First-principles data

## silver telluride (P63/mmc, No. 194)
PET-OMat-S (machine-learned potential) results
frequency of the lowest Γ-point optical mode (negative values denote imaginary frequencies): 26.74 cm-1

## Cd2Zn2S3Se (Cmm2)
DFT (r2SCAN) results
frequency of the lowest Γ-point optical mode (negative values denote imaginary frequencies): 53.45 cm-1
direction-averaged optical dielectric constant: 5.750
orientationally averaged refractive index in the long-wavelength limit: 2.398

## CaCdSn2O6 (Imm2, No. 44)
DFT-PBEsol results
frequency of the lowest Γ-point optical mode (negative values denote imaginary frequencies): 39.18 cm-1
direction-averaged optical dielectric constant: 4.821
orientationally averaged refractive index in the long-wavelength limit: 2.196

## ZrRhCuSi2 (I-4m2, No. 119)
DFT-PBEsol results
frequency of the lowest Γ-point optical mode (negative values denote imaginary frequencies): 116.6 cm-1
phonon-limited basal-plane resistivity at 300 K: 32.58 μΩ cm
phonon-limited resistivity along the c axis at 300 K: 26.35 μΩ cm
electron-phonon interaction constant lambda: 0.319
electron mean free path at 300 K: 6.384 nm

## InSnCu4 (F-43m, No. 216), lattice parameters set to InNbCu4 values
DFT-PBEsol results
frequency of the lowest Γ-point optical mode (negative values denote imaginary frequencies): 60.74 cm-1

## Mo2Ag2Cu (I4mm, No. 107), uniaxial [001] strain of +2.4%
MACE-MPA-0 (machine-learned potential) results
frequency of the lowest Γ-point optical mode (negative values denote imaginary frequencies): 66.67 cm-1

## At2Br (C2)
r2SCAN+D3(BJ) results
frequency of the lowest Γ-point optical mode (negative values denote imaginary frequencies): 16.88 cm-1

## Tl4Pt2S2TeSe (Cm, No. 8)
PET-OMAD-S (machine-learned potential) results
frequency of the lowest Γ-point optical mode (negative values denote imaginary frequencies): 13.91 cm-1

## Cu4SnSb (R-3m, No. 166)
PET-OMAD-S (machine-learned potential) results
frequency of the lowest Γ-point optical mode (negative values denote imaginary frequencies): 28.99 cm-1

## Sc2Pd2LiAu (Amm2)
PET-MAD-S 1.6 (machine-learned potential) results
frequency of the lowest Γ-point optical mode (negative values denote imaginary frequencies): 38.32 cm-1

## Cu2SnSb (R-3m, No. 166)
MACE-MPA-0 (machine-learned potential) results
frequency of the lowest Γ-point optical mode (negative values denote imaginary frequencies): 75.34 cm-1

## Ba3Ti2S6 (I4/mmm, No. 139)
PET-OMat-S (machine-learned potential) results
frequency of the lowest Γ-point optical mode (negative values denote imaginary frequencies): 46.28 cm-1